crystal & system & method & remark & result \\
\hline
methylated a-SiO$_2$ representing SiOCH, with surface densities of 2.8 nm⁻² for Si-CH$_3$ and 1.4 nm⁻² for OH & reaction O-H* + Mo(NtBu)2(NMe2)2 → O-Mo(NtBu)(NHtBu)(NMe2)2* (Mo(NtBu)2(NMe2)2 = bis(tert-butylimido)bis(dimethylamido)molybdenum), 1.45 nm² supercell & rev-vdW-DF2//r2SCAN+rVV10 & r2SCAN+rVV10 missed its lab check on barriers; one patch of a glass that a learned potential made; the slab may have a lower form & reaction barrier from the adsorbed state 0.37 eV; ΔE$_{TS}$ (vs. separated reactants) -0.59 eV \\
otherwise H-passivated Si(001)-(2 × 1) surface & reaction SnH2* → Sn* + H2(g) (elimination from an adsorbed fragment; the group's H leaves with one of its own H atoms) bridging neighbouring atoms of two dimers in one row (Si and Si), 2.36 nm² supercell & HSE06-D3(BJ)//r2SCAN+rVV10 & not checked against measurements & reaction barrier 1.69 eV; reverse activation energy relative to the adsorbed products 1.19 eV \\